Crystal & Symmetry & Case & Method & Trapping energy [eV] & Level above valence band [eV] & Distortion energy [eV] \\
\hline
Dy$_2$OS$_2$ & #62 & hole self-trapping & r2SCAN & 0.14 & 0.82 & 0.68 \\